First-principles data

Ti2N2O (space group Cmc21), uniaxially strained by +1.5% along [100] by DFT (PBEsol) (remark: doubtful: the k-points may have missed a band edge, or a crossing of bands) => mean electron mass 0.97 m_e
ZrGeSi2O8 (space group C2/m), at p = 8 GPa by AM05 => mean electron mass 1.03 m_e
K2CaC2O6 (space group R-3m) by DFT (r2SCAN) => mean electron mass 0.86 m_e
ordered GeS0.25Se0.75 (space group Pm) by rev-vdW-DF2 => mean electron mass 0.25 m_e
ordered Hf0.5Ti0.5O2 (space group P-4m2), using the HfZrO4 cell parameters by DFT (PBE) (remark: doubtful) => mean electron mass 1.14 m_e
cubic ruthenium(VIII) oxide, at p = 2 GPa by rev-vdW-DF2 => mean electron mass 2.06 m_e
HfSi2O6 (space group C2), +1.6% biaxial strain in the (001) plane by DFT (PBE) => mean electron mass 0.57 m_e
LiLaMo2O8 (space group I-4), at 8 GPa by DFT (PBEsol) (remark: doubtful) => mean electron mass 5.35 m_e
AlTlMg2Cl8 (space group Cmmm) by PBE+D4 => mean electron mass 0.64 m_e
InYN2 (space group P-3m1) by DFT (PBEsol) => mean electron mass 0.30 m_e
ordered Sn0.75Si0.25O2 (space group R-3) by DFT (PBE) => mean electron mass 0.18 m_e
defect chalcopyrite HgGa2S4 (space group I-4), +2% uniaxial strain along [001] by SCAN => mean electron mass 0.21 m_e
ordered Ge1.5Si1.5N4 (space group C2), +4.5% [010]/[001] shear strain by DFT (PBE) => mean electron mass 0.41 m_e
PtNa2C2 (space group P-3m1) by TPSS => mean electron mass 0.14 m_e
ZrAl2CaO6 (space group R32) by DFT (PBE) => mean electron mass 1.53 m_e
YLaNa2O4 (space group C2/m), uniaxially strained by -3% along [100] by DFT (PBEsol) => mean electron mass 0.46 m_e